First-principles data

PBEsol on rescaled r²SCAN geometries gives an unsupported (100) film with a thickness of 1.29 nm, made of nickel monoaluminide (space group Pm$\bar{3}$m) (9 atomic layers, both faces Al-terminated, with 6.1 Cl atoms/nm² adsorbed in an ordered layer on the top face) a density of states at the Fermi level (per atom of the conductor) of 0.468 states/(eV atom).
RPBE on rescaled r²SCAN geometries gives an unsupported (100) film with a thickness of 1.42 nm, made of molybdenum (space group Im$\bar{3}$m) (9 atomic layers) a density of states at the Fermi level of 0.929 states/(eV atom).
r²SCAN gives a free-standing 0.45 nm diameter [100] nanowire of PtSi (space group Pnma) (6 atoms per repeat, as Pt3Si3) (remark: partly reconstructed from the ideal cut) a density of states at the Fermi level (broadened, with the Fermi level inside its gap) of 0.0005 states/(eV atom).
RPBE on rescaled r²SCAN geometries predicts that a free-standing 0.69 nm thick (100) film of NbAs (space group I41md) (4 atomic layers) (remark: a slightly lower magnetic state may exist) has a density of states at the Fermi level of 0.985 states/(eV atom).
r²SCAN gives an unsupported (0001) film with a thickness of 0.72 nm, made of tantalum mononitride (space group P$\bar{6}$m2) (5 atomic layers, both faces Ta-terminated, with 6.7 Cl atoms/nm² adsorbed in an ordered layer on the top face) (remark: a slightly lower magnetic state may exist) a density of states at the Fermi level (per atom of the conductor) of 0.379 states/(eV atom).
LDA on PBEsol geometries predicts that amorphous solid Cu$_{65}$Al$_{35}$ (melt-quenched) (remark: one sample is partly crystalline; a learned potential made the glass) has a density of states at the Fermi level of 0.23 states/(eV atom).
RPBE on rescaled r²SCAN geometries predicts that a free-standing 0.44 nm thick (100) film of CoSi (space group P213) (8 atomic layers, both faces Co/Si-terminated and cut 1.32 Å above the next Co/Si layer) (remark: functionals differ widely on its moments) has a density of states at the Fermi level of 0.925 states/(eV atom).
r²SCAN on PBEsol geometries predicts that vacancies created by randomly removing Ta atoms in tantalum heminitride (space group P$\bar{3}$m1) (6.1 per 100 lattice sites, or 9% of the Ta sites) has a density of states at the Fermi level of 0.36 states/(eV atom).
RPBE on rescaled r²SCAN geometries predicts that an unsupported (111) film with a thickness of 1.23 nm, made of cobalt disilicide (space group Fm$\bar{3}$m) (12 atomic layers, both faces Si-terminated and cut 0.77 Å above the next Co layer, with 8.2 H atoms/nm² adsorbed in an ordered layer on the top face) has a density of states at the Fermi level (per atom of the conductor) of 0.464 states/(eV atom).
RPBE on rescaled r²SCAN geometries gives an unsupported Ø 0.58 nm nanowire with [2$\bar{1}$$\bar{1}$0] axial orientation, made of molybdenum monophosphide (space group P$\bar{6}$m2) (6 atoms per repeat, as Mo3P3) (remark: functionals differ widely on its moments; its moments gain little, and may vanish with more k-points) a density of states at the Fermi level of 0.665 states/(eV atom).
PBEsol on rescaled r²SCAN geometries gives an unsupported (11$\bar{2}$0) film with a thickness of 1.76 nm, made of ruthenium metal (space group P6$_3$/mmc) (13 atomic layers) (remark: functionals differ widely on its moments) a density of states at the Fermi level of 1.02 states/(eV atom).
PBEsol predicts that randomly distributed Si_Co substitutional defects in cobalt metal (space group P6$_3$/mmc) (12.0 per 100 lattice sites, begun with parallel moments) has a density of states at the Fermi level of 0.94 states/(eV atom).
r²SCAN predicts that an unsupported (111) film with a thickness of 3.1 nm, made of gold (space group Fm$\bar{3}$m) (13 atomic layers) has a density of states at the Fermi level of 0.278 states/(eV atom).
r²SCAN predicts that an unsupported (001) film with a thickness of 0.62 nm, made of Ru$_2$Si (space group Pnma) (10 atomic layers, both faces Si-terminated and cut 0.24 Å above the next Ru layer) has a density of states at the Fermi level of 0.593 states/(eV atom).
PBEsol gives vacancies created by randomly removing Si atoms in hafnium disilicide (space group Cmcm) (5.9 per 100 lattice sites, or 9% of the Si sites) a density of states at the Fermi level of 0.30 states/(eV atom).
LDA on PBEsol geometries predicts that amorphous solid Pt$_2$Al$_3$ (melt-quenched) (remark: a learned potential made the glass) has a density of states at the Fermi level of 0.30 states/(eV atom) and an energy above the P-3m1 crystal of 0.212 eV/atom.
RPBE on rescaled r²SCAN geometries predicts that an unsupported (111) film with a thickness of 1.18 nm, made of scandium trialuminide (space group Pm$\bar{3}$m) (5 atomic layers, with 3.5 F atoms/nm² adsorbed in an ordered layer on the top face) has a density of states at the Fermi level (per atom of the conductor) of 0.459 states/(eV atom).
r²SCAN gives an unsupported (010) film with a thickness of 0.9 nm, made of titanium disilicide (space group Cmcm) (6 atomic layers, both faces Si-terminated and cut 1.99 Å above the next Ti layer) a density of states at the Fermi level of 0.621 states/(eV atom).
PBEsol + non-self-consistent spin-orbit coupling on rescaled r²SCAN geometries predicts that a free-standing 0.75 nm thick (101) film of Mo2N (space group I41/amd) (12 atomic layers, both faces Mo-terminated and cut 0.94 Å above the next Mo/N layer) has a density of states at the Fermi level of 0.690 states/(eV atom).
r²SCAN predicts that an unsupported (100) film with a thickness of 0.75 nm, made of ruthenium monoaluminide (space group Pm$\bar{3}$m) (5 atomic layers, both faces Al-terminated, with 5.6 N atoms/nm² adsorbed in an ordered layer on the top face) (remark: the adsorbed layer is unstable against desorbing as molecules) has a density of states at the Fermi level (per atom of the conductor) of 0.393 states/(eV atom).
r²SCAN predicts that an unsupported (111) film with a thickness of 0.56 nm, made of PtAl (space group P2$_1$3) (8 atomic layers, unlike faces with the top one Pt-terminated and cut 0.87 Å above the next Al layer) has a density of states at the Fermi level of 0.368 states/(eV atom).
PBEsol gives randomly distributed C interstitials in nickel monosilicide (space group Pnma) (3.1 per 100 lattice sites, begun on the site that a DFT search chose) (remark: the interstitials may not be on their most stable site) a density of states at the Fermi level of 0.30 states/(eV atom).
r²SCAN on PBEsol geometries predicts that randomly placed C atoms on N sites in TiN (space group Fm-3m) (5.8 per 100 lattice sites, or 12% of the N sites) has a density of states at the Fermi level of 0.37 states/(eV atom).
r²SCAN on PBEsol geometries predicts that amorphous solid IrSi (melt-quenched) (remark: a learned potential made the glass) has a density of states at the Fermi level of 0.25 states/(eV atom) and an energy above the Pnma crystal of 0.273 eV/atom.
LDA on PBEsol geometries gives vacancies created by randomly removing Ti atoms in titanium monoaluminide (space group P4/mmm) (2.9 per 100 lattice sites, or 6% of the Ti sites) a density of states at the Fermi level of 0.93 states/(eV atom).
LDA on PBEsol geometries predicts that randomly distributed H interstitials in metallic rhodium (space group Fm$\bar{3}$m) (12.0 per 100 lattice sites) has a density of states at the Fermi level of 1.2 states/(eV atom).
LDA on PBEsol geometries gives randomly distributed Si_Rh substitutional defects in rhodium monosilicide (space group Pnma) (6.0 per 100 lattice sites, or 12% of the Rh sites) (remark: a cell changed shape, which a film might not allow) a density of states at the Fermi level of 0.25 states/(eV atom).
r²SCAN predicts that a free-standing 0.86 nm diameter [100] nanowire of NiSi2 (space group Fm-3m) (24 atoms per repeat, as Ni8Si16) (remark: magnetic here, unlike the bulk, perhaps spuriously; another spin state competes) has a density of states at the Fermi level of 0.421 states/(eV atom).
LDA on PBEsol geometries predicts that amorphous solid Ru$_{65}$P$_{35}$ (melt-quenched) (remark: a learned potential made the glass) has a density of states at the Fermi level of 0.71 states/(eV atom).
r²SCAN predicts that a free-standing 1.05 nm thick (110) film of RhAl (space group Pm-3m) (5 atomic layers, with 8 Cl atoms/nm² adsorbed in an ordered layer on the top face) has a density of states at the Fermi level (per atom of the conductor) of 0.282 states/(eV atom).
PBEsol + non-self-consistent spin-orbit coupling on rescaled r²SCAN geometries predicts that an unsupported (100) film with a thickness of 1.16 nm, made of iridium (space group Fm$\bar{3}$m) (6 atomic layers, with 6.7 H atoms/nm² adsorbed in an ordered layer on the top face) has a density of states at the Fermi level (per atom of the conductor) of 0.996 states/(eV atom).
PBEsol gives randomly distributed B_Si substitutional defects in tungsten silicide (space group I4/mmm) (3.2 per 100 lattice sites, or 5% of the Si sites) a density of states at the Fermi level of 0.17 states/(eV atom).